When Mn2 Ni1 Pt9 in P-3m1, No. 164 is calculated with AM05, the net magnetic moment μ is 0.79 μB per atom.
We ran MACE-MPA-0 (machine-learned potential) on V6Nb in R-3 and found that its heat of formation is 0.03 eV/atom.
When Hf1 Rh1 Sc1 Zn1 in P4mm, No. 99 is calculated with r²SCAN, the heat of formation is -0.65 eV/atom.
When Ni7Al in I4/mmm is calculated with PBEsol, the net magnetic moment μ is 0.32 μB per atom.
When ordered ZnS0.5Te0.5 in P3m1, No. 156 (+3% [0001] uniaxial strain) is calculated with N12, the mean atomic volume is 23.9 A^3/atom.
When Hg3 Se2 Te2 Zn1 in Cmm2, No. 35 is calculated with vdW-DF3-opt1, the heat of formation is -0.19 eV/atom.
When TaAu5 in C2/m (at 3 GPa) is calculated with HSE06, the electronic DOS in a window of about ±0.2 eV centered on the Fermi energy is 0.322 states/eV per atom.
We ran rVV10 on S1 Se1 Sn2 Te2 in P3m1, No. 156 ((0001) plane strained biaxially by +1%) (remark: doubtful: it relaxed to a cell whose proportions differ from the given one's by over 8%; without LO-TO splitting) and found that its top zone-centre optical mode is 222 cm⁻¹.
We ran r²SCAN on Mg3ZnO4 in C2/m and found that its minimum optical phonon frequency ω_min at the Γ point (imaginary modes negative) is 156.3 cm⁻¹, its average lattice thermal conductivity at 300 K is 14.77 W/m-K and its directionally averaged lattice thermal conductivity at 300 K without isotope scattering is 15.37 W/m-K.
We ran MACE-MPA-0 (machine-learned potential) on InGaS2Se in Cm and found that its Hill-averaged shear modulus GH is 13.73 GPa, its Young's modulus E in the Hill approximation is 35.05 GPa, its polycrystalline Poisson's ratio ν (Hill average) is 0.276, its longitudinal wave speed cL in a polycrystal is 3.292 km s⁻¹, its S-wave velocity of the polycrystalline material is 1.830 km s⁻¹ and its elastic-constant Debye temperature TD is 203.4 K.
We ran r²SCAN on In2Ga3P4Sb in R3m (-0.8% biaxial strain in the (0001) plane) (remark: without LO-TO splitting) and found that its top zone-centre optical mode is 371 cm⁻¹.
When PbSn4O9 in C2 is calculated with r2SCAN+rVV10, the calculated E_gap is 2.70 eV.